cubic Ba<sub>2</sub>TiSnSe<sub>6</sub> (Fm-3m) by r2SCAN meta-GGA (remark: doubtful) => DOS within ~0.2 eV of E<sub>F</sub> 0.351 states/eV per atom
tetragonal TaPd<sub>6</sub>Al (P4/mmm) by r²SCAN+SOC => DOS within ~0.2 eV of E<sub>F</sub> 0.149 states/eV per atom
rhombohedral Ba<sub>2</sub>AuO<sub>2</sub>Cl (R-3m) by DFT (PBEsol) => effective mass of electrons 0.66 mₑ
rhombohedral Ru<sub>2</sub>AlCu (R-3m) by HSE06 hybrid DFT => mean atomic volume 13.3 Å3/atom
cubic TaCoCu<sub>4</sub> (F-43m), cell parameters taken from TaIrCu<sub>4</sub> by r2SCAN meta-GGA (remark: doubtful: the cells may be in different spin or electronic states, so their differences needn't come from the stated change) => DOS within ~0.2 eV of E<sub>F</sub> 0.593 states/eV per atom
monoclinic Nb<sub>9</sub>Fe<sub>2</sub>Ru (C2/m), +2% biaxial (001) strain at constant perpendicular cell length by HSE06 hybrid DFT => DOS within ~0.4 eV of E<sub>F</sub> 0.499 states/eV per atom, strain energy per atom 18.39 meV per atom, average in-plane stress (σ<sub>xx</sub> + σ<sub>yy</sub>)/2 (tensile > 0) 8.671 GPa
Ag2HgPbSTe3 (Cm) by r2SCAN meta-GGA => ⟨d<sub>NN</sub>⟩ (Pb site, 4-fold coordination) 2.833 Å
HfTiSe2Te2 (P2/m), +2% uniaxial strain along [010] by r²SCAN-L => DOS within ~0.2 eV of E<sub>F</sub> 0.242 states/eV per atom
monoclinic Pd<sub>4</sub>Ag (C2/m) by SevenNet-l3i5 (machine-learned potential) => mean atomic volume 15.9 Å3/atom
tetragonal LiKAl<sub>2</sub>S<sub>4</sub> (I-4) by DFT (PBEsol) => C<sub>33</sub> 28.42 GPa, C<sub>44</sub> 18.73 GPa, ν<sub>VRH</sub> 0.306, longitudinal sound speed in the polycrystalline material 4.955 km/s, speed of sound (shear waves, polycrystal) 2.619 km/s, Debye temperature from elastic wave velocities 310.4 K
tetragonal MgAg<sub>2</sub>SiTe<sub>4</sub> (I-42m), under biaxial strain of -1% in the (100) plane by r2SCAN meta-GGA => lowest optical-branch frequency at the BZ center (negative for an imaginary mode) 32.62 cm-1
rhombohedral TiTeHI (R3m), cell parameters taken from TiSeHI by DFT-LDA (remark: without LO-TO splitting) => highest phonon wavenumber at q = 0 (without LO–TO splitting) 961 cm-1